Computed values

When a two-dimensional structure of AsBr3I3Sb is calculated with WC (remark: doubtful), the VBM depth below vacuum is 6.42 eV. When dicesium tin hexaiodide double perovskite(111) (13.9 Å thick layer) is calculated with GGA-PBE, the VBM depth below vacuum is 5.72 eV. Experiment gives Cs2SnI6 (Fm-3m) an ionisation energy of 5.92 eV (approximate value, X-ray photoelectron spectroscopy). We ran PBE+D3(BJ) on the (10-11) surface of hexagonal diamond Sn [P63/mmc] (8.8 Å film, hydrogen-capped) and found that its VBM depth below vacuum is 4.65 eV. We ran PBE+D3(BJ) on orthorhombic AsIn3PSb(010) [Imm2, orthorhombic] (8.9 Å thick layer) and found that its VBM depth below vacuum is 4.68 eV.